First-principles data

DFT (r2SCAN) gives Re substituting for Ni (Re_{Ni}) in Cu3Au-type Ni3Mn (on 1 of 24 sublattice sites) (remark: doubtful) a N(E) within ~0.4 eV of E_F of 0.652 states/eV per atom, a spin polarisation in the vicinity of the Fermi level of -19.28 %, a total spin magnetic moment of the cell of 40.29 Bohr magnetons and a maximum site-projected spin moment of 3.552 Bohr magnetons.

DFT (PBEsol) gives HP-SnPdLa a ΔE_f of -0.97 eV per atom.